First-principles data

Crystal, Theory, Remark, Result
the gas-phase reaction BMe2(iBu) → BHMe2 + Me2C=CH2, transition-state theory on PBE0-D3(BJ)//ωB97M-V, not checked against measurements; the saddle lies below the separated products, log10[k∞(200 °C)/s⁻¹] -0.7; log10[k∞(300 °C)/s⁻¹] 1.6; log10[k∞(400 °C)/s⁻¹] 3.2
Ti_Mo + H adatom pair in a suspended 2H-MoS2 monolayer, HSE, the same atoms are lower as another defect; a charge is only barely stable; such values missed their lab check, donor level (+1/0) above Ev 0.00 eV; donor level (+1/0) below Ec 2.22 eV; (+1/0) charge transition level relative to the vacuum level -6.38 eV